Calculated properties

formula  space group  case  functional  remark  result  expt.
TiNbC  No. 160  C-site Si (site 2 of 2), 1 in 8  PBEsol  -  substitution energy E$_{sub}$ 2.95 eV  -
AgCrO3F  C2/m  -  PET-OMat-S+D3(BJ) (machine-learned potential)  without LO-TO splitting  highest Γ-point phonon frequency 956 cm⁻¹  -
Bi$_{2}$Sb$_{2}$Se$_{3}$Te$_{3}$  -  neutral Bi on the Te site (3-fold site) in a sheet, 20-atom cell  HSE06  doubtful  ionisation energy 5.12 eV  -
Mg$_{4}$Ag$_{2}$Au$_{4}$InHg  No. 10  -  PBEsol  -  E$_{f}$ -0.39 eV/atom  -
cubic BaNbO$_{3}$  -  Nb-site Li, 1 in 8  r2SCAN+D3(BJ)-ATM  doubtful  density of states within about 0.4 eV of the Fermi energy 0.211 states/eV per atom  -
CaPdPtGe$_{2}$  No. 119  -  r2SCAN+SOC  -  cell volume per atom 18.8 Å3/atom  -
minium (trilead tetraoxide)  -  Pb-site Au (3-fold site), 1 in 12  TASK  -  calculated largest spacing between adjacent energy levels near the Fermi level 1.598 eV; calculated occupied-unoccupied gap 0.000 eV  undoped Pb3O4 (red lead, P42/mbc): band gap = 2.25 eV
β-silver gallate  -  O-site S (3-fold site), 1 in 16  PBEsol  -  calculated occupied-unoccupied gap 0.000 eV  -
LaPdCuZn  No. 160  neutral Zn vacancy, 32-atom cell, from the pure elements  r2SCAN  -  formation enthalpy 1.41 eV  -
LaScNiP$_{2}$  No. 186  neutral La vacancy, 30-atom cell, from the pure elements  r2SCAN  -  formation enthalpy 5.49 eV  -
ScCuGe  No. 157  Ge-site Sn (next to 3 Cu and 6 Sc), 1 in 9  HSE12s  -  density of states within about 0.4 eV of the Fermi energy 0.129 states/eV per atom  -
Ta5NbW3Ru3  Pm  neutral Ta-on-Ru antisite (site 3 of 3), 24-atom cell  r2SCAN  -  average outward relaxation of the first-neighbor shell around the defect 0.016 Å; maximum host-atom displacement 0.034 Å  -